{"compound": "Co at the (11-24)[1-100] symmetric tilt boundary in hexagonal close-packed Ru", "system": "substitutional at Ru site, 3.1 solute atoms/nm²", "method": "PBEsol + Landauer transport", "remark": "the same calculation in r2SCAN missed its lab check on pure metals' clean boundaries; the functionals differ widely on the added resistance; what a magnetic solute adds depends strongly on the functional; the functionals differ on the solute's moment; may not be converged; its magnetic state is unsure", "RA_↑ [fΩ m²]": 1.44, "specific resistance for spin-down electrons [fΩ m²]": 1.46}
{"compound": "manganese impurity at the Σ5 (210)[001] symmetric tilt boundary in fcc copper", "system": "substitutional at Cu site, 3.5 solute atoms/nm²", "method": "LDA + Landauer transport", "remark": "the same calculation in r2SCAN missed its lab check on pure metals' clean boundaries; what a magnetic solute adds depends strongly on the functional; may not be converged", "RA_↑ [fΩ m²]": 0.351, "specific resistance for spin-down electrons [fΩ m²]": 0.854}
{"compound": "Σ5 (310)[001] symmetric tilt GB in CsCl-type NiAl with Mn on Ni sites", "system": "solute coverage of 3.86 nm⁻²", "method": "LDA + Landauer transport", "remark": "the same calculation in r2SCAN missed its lab check on pure metals' clean boundaries; what a magnetic solute adds depends strongly on the functional; may not be converged", "RA_↑ [fΩ m²]": 1.22, "specific resistance for spin-down electrons [fΩ m²]": 2.16}
{"compound": "Mn-decorated Σ9 (114)[1-10] symmetric tilt grain boundary in bcc Mo", "system": "substitutional at Mo site, 1.19 solute atoms/nm²", "method": "PBEsol + Landauer transport", "remark": "the same calculation in r2SCAN missed its lab check on pure metals' clean boundaries; what a magnetic solute adds depends strongly on the functional; the functionals differ on the solute's moment; may not be converged; its magnetic state is unsure", "RA_↑ [fΩ m²]": 1.64, "specific resistance for spin-down electrons [fΩ m²]": 1.64}
{"compound": "Co substituting for Al at the Σ3 (112)[1-10] symmetric tilt grain boundary in CsCl-type RuAl", "system": "solute coverage of 4.59 nm⁻²", "method": "LDA + Landauer transport", "remark": "the same calculation in r2SCAN missed its lab check on pure metals' clean boundaries; what a magnetic solute adds depends strongly on the functional; may not be converged", "RA_↑ [fΩ m²]": 2.03, "specific resistance for spin-down electrons [fΩ m²]": 4.26}
{"compound": "manganese replacing molybdenum at a (112)[1-10] symmetrical tilt boundary in C11b MoSi2", "system": "solute coverage of 2.44 nm⁻²", "method": "r2SCAN + Landauer transport", "remark": "this method missed its lab check on pure metals' clean boundaries; what a magnetic solute adds depends strongly on the functional; the functionals differ on the solute's moment; may not be converged; sensitive to the cell, as the crystal has few channels", "RA_↑ [fΩ m²]": 74.4, "specific resistance for spin-down electrons [fΩ m²]": 31.9}
{"compound": "Ni at the Σ11 (113)[1-10] STGB in fcc Rh", "system": "substitutional at Rh site, 2.78 solute atoms/nm²", "method": "PBEsol + Landauer transport", "remark": "the same calculation in r2SCAN missed its lab check on pure metals' clean boundaries; what a magnetic solute adds depends strongly on the functional; the functionals differ on the solute's moment; may not be converged; its magnetic state is unsure", "RA_↑ [fΩ m²]": 0.472, "specific resistance for spin-down electrons [fΩ m²]": 0.472}
{"compound": "Co at the Σ11 (113)[1-10] STGB in fcc Ir", "system": "substitutional at Ir site, 8.16 solute atoms/nm²", "method": "PBEsol + Landauer transport", "remark": "the same calculation in r2SCAN missed its lab check on pure metals' clean boundaries; what a magnetic solute adds depends strongly on the functional; may not be converged", "RA_↑ [fΩ m²]": 0.874, "specific resistance for spin-down electrons [fΩ m²]": 0.754}